Computed values

r2SCAN+rVV10 gives a Ti atom (in C8H19O3Ti; bonded to 3 O, and to 2 O of the surface) of the adsorbed product of the step O-Ti(OtBu)3* + H2O → O-Ti(OH)(OtBu)2* + tBuOH (earlier: Ti(OtBu)4 binds at O-H and loses OtBu as tBuOH) on hydroxylated anatase TiO₂(001) surface (4.7 terminal OH/nm²) (coverage = 0.78/nm2) (remark: the real surface's full reconstruction is left out; the product may have lower forms) a length of the shortest titanium–oxygen bond of 1.78 angstrom, a longest Ti–O bond length of 2.12 angstrom, a shortest Ti(adsorbate)–O(surface) bond length of 1.84 angstrom, a length of the longest bond from titanium to surface oxygen of 1.96 angstrom and a height relative to the topmost heavy atom of the surface before adsorption of 0.9 angstrom.